[r2SCAN+rVV10] tetragonal SrNbP in P4/nmm: nearest neighbours (Nb–P) = 2.61 Å, nearest neighbours (Sr–P) = 3.10 Å
[r2SCAN+U] monoclinic La₂CuFeO₆ in P2₁/c: elastic constant (C46) = 0.3 GPa
[r2SCAN+rVV10] monoclinic C₁₆H₁₃N₃S₂ in P2₁: mean Bader basin volume (C) = 10.1 Å³, mean Bader basin volume (H) = 6.2 Å³, mean Bader basin volume (N) = 15.3 Å³, mean Bader basin volume (S) = 26.5 Å³
[r²SCAN] cubic ScRu₂ in Fd3̄m: nearest neighbours (Ru–Ru) = 2.58 Å, nearest neighbours (Sc–Ru) = 3.02 Å
[r2SCAN+U+rVV10] rhombohedral Mn₃TiO₈ in R3̄m: energy above hull = 122 meV/atom, density = 4.42 g/cm³
[r²SCAN] tetragonal MgHf₄Zr₅ in P4/mmm: mean Bader charge (Mg) = 0.96 e, mean Bader charge (Hf) = -0.24 e, mean Bader charge (Zr) = 0.00 e
[r2SCAN+rVV10 shifted to the HSE06 gap] RbSbSe2 in P-1: refractive index at 589 nm (at 15° from a) = 2.63, refractive index at 589 nm (at 23° from b) = 2.69, refractive index at 589 nm (at 14° from c) = 3.54
[r²SCAN] La4RuZn in F-43m: volume = 28.7 Å³ per atom